{"formula": "Mo at the (10-11)[1-210] symmetric tilt grain boundary in hcp Ru", "case": "solute coverage 1.52 atoms/nm²", "xc": "RPBE", "remark": "the same calculation in r2SCAN missed its lab check", "minimum segregation energy over all sites, relative to the most stable bulk Ru site (negative if bound) [eV]": -0.21}